First-principles data

According to GFN1-xTB (tight binding), WSSe in P-6m2 (P-6m2 order with 0% unlike pairs) (remark: doubtful: it relaxed to a cell whose proportions differ from the given one's by over 8%) has an energy relative to the P3m1 ordering of -3.380 meV/atom.
At the HSE level, Nb3TiSi2Sn2 in P-6m2, #187 (remark: doubtful: it includes the strain energy of another functional's geometry) shows an energy relative to the P3m1 ordering of -0.365 meV/atom.
At the GGA-PBEsol level, Mg2SeTe in Pmn21, #31 (Pm-ordered, unlike-pair fraction 50%) (remark: doubtful: a label or description may not fit the structure that was computed) shows an energy relative to the P3m1 ordering of -6.430 meV/atom.
At the optB86b-vdW level, ZrTiVN3 in P-3m1 (P-3m1 order with 33% unlike pairs) (remark: doubtful: it includes the strain energy of another functional's geometry) shows an energy relative to the P3m1 ordering of -2.633 meV/atom.